First-principles data

dried amorphous SiO2, with strained, exposed Si and 1.4 free OH per nm², C atom (in C5H9O2; bonded to 3 H and C; one of 3 alike) of reacted tBuCOOH (split into C5H9O2 (on Si) and H (on O)), coverage 0.69 per nm²
functional: HSE06 ΔSCF on r²SCAN+rVV10 geometries
remark: its lab check passed, but had no case like this; one small patch, and a learned potential made the glass; the surface is metastable, as it has a lower form; other products may be lower
C 1s XPS peak position on a binding-energy scale zeroed at the adsorbate-free surface's vacuum level and calibrated with one measured line: 290.75 eV